Calculations on Cl_{S} (site 1 of 2) in orthorhombic Cd5S3Se2 (Immm) (1 in every 9 substituted) with PET-OMAD-S (machine-learned potential) yield a ΔE_sub of -0.64 eV.